First-principles data

| Formula | Symmetry | Functional | Result |
|---|---|---|---|
| AgBi₅S₈ | F4̄3m, cubic | r²SCAN+rVV10 and r²SCAN | max. longitudinal piezo coefficient e 0.10 C/m2; largest longitudinal piezoelectric charge coefficient 5.7 pC/N; largest shear piezoelectric modulus d 9.9 pC/N; hydrostatic charge coefficient d_h (absolute value) 0.0 pC/N; maximum g_33 over all directions 25.4 mV m/N; maximum piezoelectric coupling k² for the thickness mode 0.1 % |
| Ga₅P₃Se₃ | Pmm2, orthorhombic | r2SCAN | max. longitudinal piezo coefficient e 0.22 C/m2; largest longitudinal piezoelectric charge coefficient 1.9 pC/N; largest shear piezoelectric modulus d 4.1 pC/N; hydrostatic charge coefficient d_h (absolute value) 1.3 pC/N; maximum g_33 over all directions 19.0 mV m/N; maximum piezoelectric coupling k² for the thickness mode 0.4 % |
| bismuthyl nitrate | Aem2, orthorhombic | r²SCAN+rVV10 and r²SCAN | max. longitudinal piezo coefficient e 1.85 C/m2; largest longitudinal piezoelectric charge coefficient 24.3 pC/N; largest shear piezoelectric modulus d 39.1 pC/N; hydrostatic charge coefficient d_h (absolute value) 23.6 pC/N; maximum g_33 over all directions 110 mV m/N; maximum piezoelectric coupling k² for the thickness mode 21.4 % |
| LiGaGe-type lithium zinc antimonide | - | r2SCAN | max. longitudinal piezo coefficient e 0.42 C/m2; largest longitudinal piezoelectric charge coefficient 5.0 pC/N; largest shear piezoelectric modulus d 6.8 pC/N; hydrostatic charge coefficient d_h (absolute value) 1.3 pC/N; maximum g_33 over all directions 18.6 mV m/N; maximum piezoelectric coupling k² for the thickness mode 0.6 % |
| ordered BaTe₀.₅Se₂.₅ | Cm, monoclinic | r²SCAN+rVV10 and r²SCAN | max. longitudinal piezo coefficient e 0.14 C/m2; largest longitudinal piezoelectric charge coefficient 3.2 pC/N; largest shear piezoelectric modulus d 6.6 pC/N; hydrostatic charge coefficient d_h (absolute value) 0.9 pC/N; maximum g_33 over all directions 17.9 mV m/N; maximum piezoelectric coupling k² for the thickness mode 0.2 % |
| HgS₃Zn₂ | Fdd2, orthorhombic | r2SCAN | max. longitudinal piezo coefficient e 0.36 C/m2; largest longitudinal piezoelectric charge coefficient 4.8 pC/N; largest shear piezoelectric modulus d 8.4 pC/N; hydrostatic charge coefficient d_h (absolute value) 0.2 pC/N; maximum g_33 over all directions 44.7 mV m/N; maximum piezoelectric coupling k² for the thickness mode 1.0 % |
| Cs₄Se₉Sn₃Sr | R3, rhombohedral | r²SCAN+rVV10 and r²SCAN | max. longitudinal piezo coefficient e 0.10 C/m2; largest longitudinal piezoelectric charge coefficient 3.6 pC/N; largest shear piezoelectric modulus d 7.1 pC/N; hydrostatic charge coefficient d_h (absolute value) 4.0 pC/N; maximum g_33 over all directions 45.3 mV m/N; maximum piezoelectric coupling k² for the thickness mode 0.4 % |
| Ba₄Mn₂O₉Sr | P321, trigonal | r²SCAN+U and HSE06 | max. longitudinal piezo coefficient e 0.15 C/m2; largest longitudinal piezoelectric charge coefficient 1.8 pC/N; largest shear piezoelectric modulus d 3.5 pC/N; hydrostatic charge coefficient d_h (absolute value) 0.0 pC/N; maximum g_33 over all directions 13.0 mV m/N; maximum piezoelectric coupling k² for the thickness mode 0.1 % |
| Cu2CdSiTe2Se2 | Fmm2 | r²SCAN+rVV10 and r²SCAN | max. longitudinal piezo coefficient e 0.12 C/m2; largest longitudinal piezoelectric charge coefficient 2.2 pC/N; largest shear piezoelectric modulus d 4.4 pC/N; hydrostatic charge coefficient d_h (absolute value) 0.2 pC/N; maximum g_33 over all directions 21.1 mV m/N; maximum piezoelectric coupling k² for the thickness mode 0.1 % |
| CNaNpO₅ | Pmn2₁, orthorhombic | r²SCAN and HSE06 | max. longitudinal piezo coefficient e 0.35 C/m2; maximum g_33 over all directions 337 mV m/N; maximum piezoelectric coupling k² for the thickness mode 2.4 %; maximum effective transverse piezoelectric coefficient e_31,f 0.54 C/m2 |
| O₇STe₂ | Pmn2₁, orthorhombic | r²SCAN+rVV10 and r²SCAN | max. longitudinal piezo coefficient e 1.36 C/m2; largest longitudinal piezoelectric charge coefficient 36.2 pC/N; largest shear piezoelectric modulus d 37.5 pC/N; hydrostatic charge coefficient d_h (absolute value) 32.1 pC/N; maximum g_33 over all directions 211 mV m/N; maximum piezoelectric coupling k² for the thickness mode 26.9 % |
| BeCd₃Se₄ | P4̄3m, cubic | r²SCAN+rVV10 and r²SCAN | max. longitudinal piezo coefficient e 0.18 C/m2; largest longitudinal piezoelectric charge coefficient 3.3 pC/N; largest shear piezoelectric modulus d 5.7 pC/N; hydrostatic charge coefficient d_h (absolute value) 0.0 pC/N; maximum g_33 over all directions 38.6 mV m/N; maximum piezoelectric coupling k² for the thickness mode 0.4 % |
| GaMoO₆Sb | P4₂nm, tetragonal | r²SCAN and HSE06 | max. longitudinal piezo coefficient e 0.03 C/m2; largest longitudinal piezoelectric charge coefficient 0.1 pC/N; largest shear piezoelectric modulus d 0.3 pC/N; hydrostatic charge coefficient d_h (absolute value) 0.1 pC/N; maximum g_33 over all directions 1.0 mV m/N; maximum piezoelectric coupling k² for the thickness mode 0.0 % |
| MnSc2VO6 | P1 | r²SCAN+U and HSE06 | max. longitudinal piezo coefficient e 1.73 C/m2; largest longitudinal piezoelectric charge coefficient 8.3 pC/N; largest shear piezoelectric modulus d 11.7 pC/N; hydrostatic charge coefficient d_h (absolute value) 7.1 pC/N; maximum g_33 over all directions 36.7 mV m/N; maximum piezoelectric coupling k² for the thickness mode 5.8 % |
| GaInSe₃ | Cmc2₁, orthorhombic | r²SCAN+rVV10 and r²SCAN | max. longitudinal piezo coefficient e 0.18 C/m2; hydrostatic charge coefficient d_h (absolute value) 0.9 pC/N; maximum piezoelectric coupling k² for the thickness mode 0.2 %; maximum effective transverse piezoelectric coefficient e_31,f 0.18 C/m2; maximum harvesting FOM (e_31,f)²/(ε_0ε_r) 0.4 GPa |
| hafnium oxysulfide | P2₁3, cubic | r2SCAN | max. longitudinal piezo coefficient e 0.72 C/m2; largest longitudinal piezoelectric charge coefficient 5.5 pC/N; largest shear piezoelectric modulus d 9.4 pC/N; hydrostatic charge coefficient d_h (absolute value) 0.0 pC/N; maximum g_33 over all directions 38.4 mV m/N; maximum piezoelectric coupling k² for the thickness mode 1.6 % |
| Cd₂SeTe₂Zn | Cmc2₁, orthorhombic | r²SCAN+rVV10 and r²SCAN | max. longitudinal piezo coefficient e 0.17 C/m2; largest longitudinal piezoelectric charge coefficient 3.3 pC/N; largest shear piezoelectric modulus d 5.6 pC/N; hydrostatic charge coefficient d_h (absolute value) 0.3 pC/N; maximum g_33 over all directions 35.5 mV m/N; maximum piezoelectric coupling k² for the thickness mode 0.4 % |
| chalcopyrite In₀.₅Al₀.₅As | I4̄2d, tetragonal | r²SCAN+rVV10 and r²SCAN | max. longitudinal piezo coefficient e 0.03 C/m2; largest longitudinal piezoelectric charge coefficient 0.3 pC/N; largest shear piezoelectric modulus d 0.9 pC/N; hydrostatic charge coefficient d_h (absolute value) 0.0 pC/N; maximum g_33 over all directions 2.7 mV m/N; maximum piezoelectric coupling k² for the thickness mode 0.0 % |
| LuYO3 | C2 | r2SCAN | max. longitudinal piezo coefficient e 0.06 C/m2; largest longitudinal piezoelectric charge coefficient 0.3 pC/N; largest shear piezoelectric modulus d 0.6 pC/N; hydrostatic charge coefficient d_h (absolute value) 0.2 pC/N; maximum g_33 over all directions 2.4 mV m/N; maximum piezoelectric coupling k² for the thickness mode 0.0 % |
| TiFeRhAl | F-43m | r2SCAN | max. longitudinal piezo coefficient e 0.88 C/m2; largest longitudinal piezoelectric charge coefficient 3.3 pC/N; largest shear piezoelectric modulus d 5.7 pC/N; hydrostatic charge coefficient d_h (absolute value) 0.0 pC/N; maximum g_33 over all directions 6.8 mV m/N; maximum piezoelectric coupling k² for the thickness mode 0.4 % |
| AsCa₂MgSb | Cmc2₁, orthorhombic | r²SCAN+rVV10 and r²SCAN | max. longitudinal piezo coefficient e 0.34 C/m2; largest longitudinal piezoelectric charge coefficient 7.2 pC/N; largest shear piezoelectric modulus d 12.4 pC/N; hydrostatic charge coefficient d_h (absolute value) 1.2 pC/N; maximum g_33 over all directions 52.2 mV m/N; maximum piezoelectric coupling k² for the thickness mode 1.2 % |
| half-Heusler BiNiTm | - | r2SCAN | max. longitudinal piezo coefficient e 0.23 C/m2; largest longitudinal piezoelectric charge coefficient 2.3 pC/N; largest shear piezoelectric modulus d 4.0 pC/N; hydrostatic charge coefficient d_h (absolute value) 0.0 pC/N; maximum g_33 over all directions 11.2 mV m/N; maximum piezoelectric coupling k² for the thickness mode 0.2 % |
| TiMnPtAl | F-43m | r2SCAN | max. longitudinal piezo coefficient e 1.65 C/m2; largest longitudinal piezoelectric charge coefficient 6.5 pC/N; largest shear piezoelectric modulus d 11.3 pC/N; hydrostatic charge coefficient d_h (absolute value) 0.0 pC/N; maximum g_33 over all directions 15.8 mV m/N; maximum piezoelectric coupling k² for the thickness mode 1.8 % |
| GaLuO₃ | P6₃cm, hexagonal | r2SCAN | max. longitudinal piezo coefficient e 0.11 C/m2; largest longitudinal piezoelectric charge coefficient 0.5 pC/N; largest shear piezoelectric modulus d 0.7 pC/N; hydrostatic charge coefficient d_h (absolute value) 0.1 pC/N; maximum g_33 over all directions 4.6 mV m/N; maximum piezoelectric coupling k² for the thickness mode 0.0 % |